Simulation summary

formula  symmetry  theory  result
RbLa₄InTe₄ (102̄)  C2/m  r2SCAN+rVV10  electron work function 3.2 eV
BeSiN₂  Pbam  DFT (r2SCAN)  rigidity modulus 181 GPa; Young's modulus E 434 GPa
ZnGaPS  Pca2₁  HSEsol  net magnetic moment μ 0.0 μB per atom
Ta₆SnC₅  P3̄m1  DFT (r2SCAN)  Wulff-averaged surface energy 1.57 J/m^2; flatness of the Wulff construction 1.59; elongation of the equilibrium crystal habit 1; degree of sphericity of the equilibrium crystal habit 0.84; energy of formation of a 5 nm nanocrystal -0.415 eV atom⁻¹